DFT results

interstitial oxygen near the interface of amorphous Al<sub>2</sub>O<sub>3</sub> on (-201) β-Ga<sub>2</sub>O<sub>3</sub>, 4.2 Å into the β-Ga2O3 from interface 1, bonded to 2 O at charge +2, bonded to 3 Ga at charge -2
functional: TASK
remark: one site in one model; not converged with the cell's size; the same calculation in HSE06 missed its lab check
effective correlation energy U (charge -1): -0.41 eV

magnesium monoxide (MgO), vacancy-titanium pair (V<sub>Mg</sub>–Ti<sub>Mg</sub>), charge +2, spin 1, about C2v symmetry, nucleus: Ti with 6 O at 1.88 to 2.10 Å, part of the defect, 4.58 Å from the atom with the most spin
functional: DD-PBE0 on HSE06 geometries
remark: not checked against measurements; HSE06, which gave the structure, may spread the hole too far
quadrupole coupling eQVzz/h of ⁴⁷Ti: -13.6 MHz

bare TiN(100), Si atom (in C4H12NSi; bonded to 2 H and N, and to N of the surface) of the adsorbed product of the step SiH2(NEt2)2 → SiH2(NEt2)* + NEt2*, coverage 0.86 per nm²
functional: r2SCAN on r2SCAN+rVV10 geometries
remark: the program warned about the relaxation's electronic state; the product may have lower forms; the hole is probably overscreened in this small cell
Bader charge of Si (with the core hole, counting its charge): 2.14 e
adsorbate's gain of Bader electrons with the core hole (which overstates the charge transfer): 0.85

RuTi in Pm-3m, cubic, solute Cd atoms, rich limits set by the pure elements or spontaneous vacancies, ignoring other compounds
functional: optB86b-vdW on r2SCAN geometries
remark: the same calculation in r2SCAN missed its lab check; this route is in doubt
equilibrium activation energy of diffusion by Ru vacancies, from its most stable site (Ru-rich): 8.60 eV
equilibrium activation energy of diffusion by Ru vacancies, from its most stable site (Ti-rich): 4.94 eV

unsaturated bond on a Ga atom bonded to three N atoms, close to the interface of SiO<sub>2</sub> on the polar faces of GaN, 0.7 Å into the GaN from interface 1, the Ga face, (0001), of GaN against SiO2, total charge 0, reaction: among the atoms of Ga-F + H2O, a step that breaks Ga-F, Ga-O and Ga-O and forms Ga-O, Ga-O and Ga-F
functional: HSE06 + transition-state theory with a kT/h prefactor
remark: one path at one site in one model; a more direct path may be much lower; not checked against measurements
log10 of the forward rate per second (at 125 °C): 10.0
log10 of the forward rate per second (at 400 °C): 11.4
log10 of the reverse rate per second (at 125 °C): -8.6
log10 of the reverse rate per second (at 400 °C): 0.4

indium zinc oxide (amorphous, 1 In per 5 Zn), Zn atom (bonded to 4 O; 3.08 Å from the defect) at interstitial H (charge -1; as a hydroxyl; nearest metals Zn at 2.4 Å, Zn at 2.6 Å, Zn at 2.7 Å, Zn at 2.9 Å and Zn at 3.0 Å)
functional: LAK on r2SCAN geometries
remark: such values missed their lab check; a learned potential made the glass; it may ionize in a larger cell; metals trap two of the electrons, and in HSE06 such forms are almost never as stable as charge +1
quadrupole coupling C_Q of ⁶⁷Zn: -26.9 MHz

C on Se's site beside C on Se's site in the same plane in free-standing monolayer 2H-WSe2
functional: DFT-HSE06
remark: such sites, shapes and spins missed their lab check
net spin moment (charge +1): 1 μB
net spin moment (charge 0): 0.0 μB
net spin moment (charge -1): 1 μB
net spin moment (charge -2): 0.0 μB

shorted metal-ferroelectric-metal structure of Pca2_1 Hf<sub>0.5</sub>Zr<sub>0.5</sub>O<sub>2</sub>(001) with Ti-terminated TiN(111) as top and bottom electrodes, 8 cation planes thick, ordered alloy, rock-salt TiN strained to fit the film, abrupt single-domain model, polarization counted from cubic fluorite, polarized from bottom to top, with one added H atom between cation planes 2 and 3 from the bottom, one per 79 Å², neutral cell, planes counted from the interface that the polarization points away from
functional: r2SCAN+rVV10
remark: not checked against measurements; the defect may be spread over several sites; the film became distorted at an interface
mean cation Bader charge in cation plane 7: 2.53 e
mean cation Bader charge in cation plane 8: 1.95 e

baddeleyite (zirconium(IV) oxide), iridium substituting for zirconium (Ir<sub>Zr</sub>), net spin 4 μB at charge +3 and 3 μB at charge +2
functional: HISS
remark: the spin is unsure; the host itself traps this carrier about as well; this method missed its lab check
transition level above valence band (+3/+2): 0.77 eV
transition level below conduction band (+3/+2): 5.37 eV

HfZrO4 in Pc, Y on Zr's site next to a vacancy of O, an ordered alloy, in its lowest form at each charge
functional: DD-r2SCAN
remark: the supercell may bias an open shell's anisotropy; not checked against measurements
slope of the formation energy with tensile biaxial strain in the (001) plane (charge +2, Fermi level at the valence band top): -52 meV/%
slope of the formation energy with tensile strain under uniaxial stress along [100] (charge +2, Fermi level at the valence band top): -11 meV/%

reaction Ru(CH2CHCHCH2)(PhEt)* → Ru(CH2CHCHCH)(PhEt)* + H* on Ru(10-15) precovered with 5.9 O per nm², 1.69 nm² cell, PhEt: ethylbenzene
functional: harmonic transition-state theory on r2SCAN+rVV10//rev-vdW-DF2
remark: the same calculation in rev-vdW-DF2 missed its lab check on clean surfaces' barriers; the layer rearranges into a higher form than its reference, and a lower one may exist; the search may have missed a lower arrangement of the layer; may be too fast, as any rise to the separated fragments isn't counted
log10 of the forward rate constant in s⁻¹ (200 °C): 9.6
log10 of the forward rate constant in s⁻¹ (300 °C): 10.2
log10 of the forward rate constant in s⁻¹ (400 °C): 10.6
log10 of the reaction probability per collision from the gas (300 °C, if the layer doesn't block it): 0.0

zinc blende Al0.75Sc0.25N with Be on 2.08% of the cation sites and O on 2.08% of the anion sites, stress-free, one quasi-random Al35Sc12BeN47O cell
functional: r2SCAN+rVV10
volume per cation site: 22.53 Å³

alpha-cristobalite SiO<sub>2</sub> (101) surface carrying 4.9 × 10¹⁴ single silanols/cm², band of the O-H stretch of hydrogen-bonded OH bonded to Si and Zr (one mode per cell) at the reacting site after the step O-SiMe3* + ZrCl4 → O-ZrCl3* + SiMe3Cl (earlier: SiMe3(NMe2) binds at O-H and loses NMe2 as HNMe2), 1.6 nm² cell
functional: DFT-PBEsol
remark: not checked against measurements; the product may have lower forms; rough, from few k-points
infrared intensity (per cell, summed over both in-plane directions): 790 km/mol

diamond-cubic Ge in Fd-3m, Sb on Ge's site next to a vacancy of Ge, at the measured lattice, charge -1, spin 1, about C3v symmetry, nucleus: Ge with 4 Ge at 2.45 to 2.50 Å, 2.5 Å from the atom with the most spin, mean of 6 alike
functional: PBEsol on HSE06 geometries
remark: the ground state is unsure; probably depends on the cell's size; the isotropic part lacks core polarization
isotropic ⁷³Ge hyperfine coupling a: -5.50 MHz
axial ⁷³Ge hyperfine coupling b (A∥ = a + 2b): -1.14 MHz

gallium zinc oxide (amorphous, 1 Ga per 2 Zn), O atom (bonded to 4 Zn; 3.94 Å from the defect) at an O vacancy (charge +2; the missing O was bonded to 1 Ga and 3 Zn; nearest metals Zn at 2.3 Å, Zn at 2.4 Å, Zn at 2.7 Å, Ga at 3.0 Å and Ga at 3.5 Å)
functional: HSE06 on r2SCAN geometries
remark: such values missed their lab check; a learned potential made the glass
quadrupole coupling C_Q of ¹⁷O: -1.47 MHz

TiSi<sub>2</sub>O<sub>6</sub> (amorphous), reaction Si-O + H2O → Si-OH + H-O of one molecule with one Si-O bond, at one 1.61 Å bond picked as typical, with the attacked Si bonded to 4 O, and the leaving O to 2 Si at an angle of 155° to the bond, in the product
functional: r2SCAN+rVV10
remark: a learned potential made the glass; other bonds change too
Bader charge of the attacked Si: 3.25 e
Bader charge of the leaving O: -1.47 e
Bader charge of the molecule's O: -1.49 e
Bader charge of the transferred H: 0.67 e